Computed values

* InGaTe3 (space group No. 14), (001) surface plane, 11.0-Å-thick slab: HSE06 IP 5.58 eV
* La4Bi2AsN2 (space group No. 12), (010) surface plane, 8.3-Å-thick slab: r2SCAN IP 2.89 eV
* Sr3SiCl2 (space group No. 71), (100) surface plane, 12.2-Å-thick slab: LDA IP 2.76 eV
* KZnP (space group No. 194), (11-20) surface plane, 10.1-Å-thick slab: r2SCAN+rVV10 IP 4.09 eV
* AgInHfS3 (space group No. 63), (110) surface plane, 10.5-Å-thick slab: HSE06 IP 5.61 eV
* K2MgH4 (space group No. 139), (100) surface plane, 10.0-Å-thick slab: TASK IP 3.69 eV
* Cs2Cd2OSe2 (space group No. 12), (010) surface plane, 10.8-Å-thick slab: HSE06 IP 4.97 eV
* YScO4 (space group No. 8), (010) surface plane, 8.9-Å-thick slab: HSE06 IP 5.07 eV
* Sr2OsH6 (space group No. 225), (110) surface plane, 8.0-Å-thick slab: AM05 IP 3.40 eV
* Al3B5N5P3 (space group No. 8), free-standing 2D crystal, 2-layer slab: HSEsol (remark: doubtful) IP 5.33 eV
* Fr2RbLuF6 (space group Fm-3m), (110) surface, 6.8 Å film: vdW-DF2 IP 6.57 eV
* In2AlAs3 (space group No. 36), (110) surface plane, 8.2-Å-thick slab: HSE06 IP 5.69 eV
* nickel metasilicate (space group No. 15), (001) surface plane, 7.3-Å-thick slab: optB88-vdW (remark: doubtful: the cells may differ in a second way, such as a distortion that only some of them made, so their differences needn't come from the stated change) IP 6.06 eV
* Al2CS (space group No. 122), (110) surface plane, 8.9-Å-thick slab: HISS IP 5.81 eV
* PbMn2Cl6 (space group No. 162), (11-20) surface plane, 9.7-Å-thick slab: r2SCAN+rVV10 IP 6.51 eV
* Ge2Si (space group P2/m), (001) surface, 9.7 Å film, hydrogen-capped: HSE12s IP 4.93 eV
* Ba2CaSeO6 (space group Fm-3m), (110) surface, 5.8 Å film: HSE06 IP 5.57 eV
* InAl2AsSb2 (space group No. 44), (010) surface plane, 6.5-Å-thick slab: PBEsol+SOC IP 5.06 eV
* Sb6Se2Te7 (space group No. 8), free-standing 2D crystal, 2-layer slab: r2SCAN+D3(BJ) (remark: doubtful) IP 4.81 eV
* RaMg2S3 (space group No. 71), (010) surface plane, 7.8-Å-thick slab: PBEsol IP 4.46 eV
* ScInS3 (space group P21/m), sheet, 2 layers: r2SCAN+rVV10 IP 6.72 eV
* InGa4Sb5 (space group No. 82), (100) surface plane, 9.8-Å-thick slab: HISS+SOC IP 5.15 eV
* CdC4N2H4Cl2 (space group C2/m), (100) surface, 11.5 Å film: MS-B86bl IP 6.43 eV
* La2I5 (space group No. 11), (110) surface plane, 7.7-Å-thick slab: r2SCAN IP 4.47 eV